Computed values

crystal & symmetry & theory & calculated band gap [eV] & experiment \\
\hline
Mn5Ge3C & P6_3/mcm, hexagonal & r2SCAN & 0.00 & - \\
α-SnTe & - & HSE06 & 0.34 & SnTe (NaCl type, Fm-3m): band gap = 0.18 eV (at L) \\